## amorphous Si₃N₄ bearing 4.3 NH₂ groups and 4.3 NH groups per square nanometer, C atom (in a molecule with no bond to the surface; bonded to H and 2 C; one of 5 alike) of intact adsorbed aniline, at a coverage of 0.86/nm²
r2SCAN ΔSCF on r2SCAN+rVV10 geometries results
remark: its lab check passed, but had no case like this; one small patch, and a learned potential made the glass; the surface is metastable, as it has a lower form
C 1s core ionization energy (relative to the vacuum level of the surface with no adsorbate, calibrated using one experimental peak): 288.59 eV

## Hf-site Zn near the a-HfO₂/a-InGa₃Zn₂O₈ interface, 0.9 Å deep in the a-HfO₂ layer measured from interface 2, bonded to 6 O
HSE06 results
remark: one site in one model; this method missed its lab check
isotropic O-17 hyperfine coupling constant of the atom with the largest spin density, charge state +1: -50.6 MHz

## fluorinated m-HfO₂(-111), F areal density 18.3 × 10¹⁴ cm⁻², reaction Hf* + 4 F* + 4 CF3COOH(g) → Hf vacancy + Hf(CF3COO)4(g) + 4 HF(g) at a top Hf atom (originally bonded to 6 F; already out on the surface, 6.3 Å from its lattice site), for a reconstructed variant of the surface, lateral cell area 1.31 nm²
RPBE//r2SCAN+rVV10 results
remark: r2SCAN+rVV10 missed its lab check on which materials etch; the surface has many rebuilt forms, and lower ones may exist; the surface is metastable, as it has a lower form
overall ΔE per removed atom: 2.64 eV

## Ag (Fm-3m, cubic), substitutional Mg solute on the Ag site at a coherent (111) twin boundary
r2SCAN (VASP) results
remark: this method missed its lab check
Δγ per 1% of sites (dilute random solution estimate): -0.5 mJ/m²